First-principles data

Within r²SCAN, TiNb$_2$Ga (space group P4/mmm, tetragonal) is found to have a reflectance at a wavelength of 450 nm of 56 %, a reflectance at a wavelength of 550 nm of 57 %, a reflectance at a wavelength of 633 nm of 61 % and a reflectance at a wavelength of 650 nm of 61 %.
HfPtZn$_2$ (space group F$\bar{4}$3m, cubic) was studied in r²SCAN, where its reflectance at a wavelength of 450 nm equals 41 %, its reflectance at a wavelength of 550 nm equals 44 %, its reflectance at a wavelength of 633 nm equals 58 % and its reflectance at a wavelength of 650 nm equals 61 %.